Al7As6Sb (R3m, no. 160), point defect V_As^{0} (site 5 of 6), supercell size: 42 atoms by hybrid DFT (HSE06) => theoretical gap between filled and empty levels 0.000 eV, net spin moment of the cell 1 μB, largest spin moment on one atom 0.097 μB
Br4InK3 (I4/mmm, no. 139), point defect V_In^{0}, supercell size: 32 atoms by DD-PBE0 => theoretical gap between filled and empty levels 1.915 eV, net spin moment of the cell 1 μB, largest spin moment on one atom 0.396 μB
Ga2N8Si3Zn3 (Cmm2, no. 35), point defect V_N^{0} (next to 1 Ga, 1 Si and 2 Zn), supercell size: 32 atoms by DFT-PBEsol => theoretical gap between filled and empty levels 0.000 eV
S4Se6Sn4Zr (P3m1, no. 156), point defect P_Se (site 4 of 6), site fraction 1/18 by HSE06+D3(BJ) => theoretical gap between filled and empty levels 0.000 eV
KCr3S5 (C2/m), Cd substituting for Cr (site 1 of 4), 1 in 12 by DFT-PBEsol (remark: not the ground state; doubtful: it relaxed to a cell whose proportions differ from the given one's by over 8%) => theoretical gap between filled and empty levels 0.000 eV
As6In8PSb (Cm, no. 8), point defect Cd_In (site 8 of 8), site fraction 1/16 by DFT-PBEsol => theoretical gap between filled and empty levels 0.000 eV
Ag2O4SiZn (Pc, no. 7), point defect As_O (site 1 of 4), site fraction 1/16 by optB86b-vdW (remark: doubtful: the moment doesn't fit the electron count, so bands are partly filled on this k-mesh) => theoretical gap between filled and empty levels 0.000 eV
SnSi13 (Imm2), neutral Sn interstitial, 28-atom cell by hybrid DFT (HSE06) => theoretical gap between filled and empty levels 0.000 eV
Cu3Se2Te2V (Cmm2, no. 35), point defect Cu_Te^{0}, supercell size: 32 atoms by hybrid DFT (HSE06) => theoretical gap between filled and empty levels 1.092 eV, net spin moment of the cell 1 μB, largest spin moment on one atom 1.240 μB
Mo2SSe2Te (Cm, no. 8), point defect As_Te (site 2 of 2), site fraction 1/4 by HSE06+D3(BJ) => theoretical gap between filled and empty levels 0.000 eV
In2NP (P3m1) by hybrid DFT (HSE06) => theoretical gap between filled and empty levels 0.033 eV
sodalite-type tetracalcium trialuminate, point defect Pb_Al, site fraction 1/12 by DD-r²SCANH => theoretical gap between filled and empty levels 3.374 eV, net spin moment of the cell 1 μB, largest spin moment on one atom 0.193 μB
Al2NP (Pmn21, no. 31), point defect H_i^{0}, supercell size: 32 atoms by hybrid DFT (HSE06) => theoretical gap between filled and empty levels 0.000 eV
Ga2B5N6As (Cm), neutral N vacancy (site 5 of 6), 42-atom cell by optB88-vdW => theoretical gap between filled and empty levels 0.000 eV
Pb2CdSeTe2 (P3m1), neutral Cd-on-Te antisite (next to 6 Pb), 24-atom cell by SOGGA => theoretical gap between filled and empty levels 0.000 eV
In3GaP2As2 (R3m), Se substituting for P (site 1 of 4), 1 in 12 by DFT (r2SCAN) => theoretical gap between filled and empty levels 0.000 eV